Calculated properties

a collision-limit estimate on PBE0-D3(BJ) run on gas-phase reaction MoCl2(OiPr)3 → MoCl2(OiPr)2 + OiPr (remark: not checked against measurements) finished: log10(k∞,max/s⁻¹) at 200 °C = -8.8, log10(k∞,max/s⁻¹) at 300 °C = -3.7, log10(k∞,max/s⁻¹) at 400 °C = -0.2
r2SCAN+rVV10 run on hydrogenated silicon nitride glass (SiN:H, H atomic fraction 20%) represented by Si44N62H26, reaction Si-H + H2S → Si-SH + H2 of one molecule with one Si-H bond, at one 1.48 Å bond picked for a low product, with the attacked Si bonded to 1 H and 3 N, and the leaving H to 1 Si, in the product (remark: the glass is a bond-switching model) finished: Si–S_mol distance at the attacked Si = 2.15 Å
HSE06 on r2SCAN+rVV10 geometries run on parallel-stacked WS2-on-MoS2 heterobilayer in the AbA CaC configuration, sites lettered from the bottom, anions in capitals, strained to a common lattice (remark: not checked against measurements) finished: computed VBM–CBM gap = 1.65 eV
r2SCAN-D4//PBE0-D3(BJ) run on gas-phase reaction P(NMe2)3 → PH(NMe2)2 + MeN=CH2 (remark: not checked against measurements) finished: ΔH^‡(298 K), single step = 241.5 kJ/mol
transition-state theory on PBE0-D3(BJ) run on gas-phase reaction Ge(vinyl)4 → GeH(vinyl)3 + C2H2 (remark: not checked against measurements; a lower saddle may have been missed) finished: log10 of the first-order rate coefficient at the high-pressure limit, in s⁻¹, at 200 °C = -25.7, log10 of the first-order rate coefficient at the high-pressure limit, in s⁻¹, at 300 °C = -18.8, log10 of the first-order rate coefficient at the high-pressure limit, in s⁻¹, at 400 °C = -14.0
transition-state theory on r2SCAN+rVV10 run on bare Ru(0001), reaction [C4H7O]* + Hf(NEtMe)4 → NEtMe* + [C4H7O]Hf(NEtMe)3* (Hf(NEtMe)4 = tetrakis(ethylmethylamido)hafnium) at a full inhibitor layer of butanal (bound by butanal → C4H7O* + ½ H2; 3.8 per nm²), 1.57 nm² cell, gas at 10 Pa (remark: not checked against measurements; from a constrained structure, not a true saddle; with estimated vibrations) finished: log10 of the pre-exponential factor for the reaction from the adsorbed state in s⁻¹ at 250 °C = 9.7, log10 of the first-order rate constant for reaction of the adsorbed species, in s⁻¹, at 250 °C = -7.7
scalar-relativistic r2SCAN run on neutral gas-phase Pb atom, lowest spin-unrestricted state found finished: highest occupied orbital energy = -4.20 eV
LAK on r2SCAN geometries run on amorphous oxide of Ga and Zn in the atomic ratio 1:5, O atom (bonded to 1 Ga and 2 Zn; 3.11 Å from the defect) at interstitial H (charge -1; as a hydroxyl; nearest metals Zn at 2.5 Å, Zn at 2.6 Å, Zn at 2.7 Å, Zn at 3.0 Å and Zn at 3.0 Å) (remark: such values missed their lab check; a learned potential made the glass; it may ionize in a larger cell; metals trap two of the electrons, and in HSE06 such forms are almost never as stable as charge +1) finished: nuclear quadrupole coupling constant C_Q of ¹⁷O = 4.55 MHz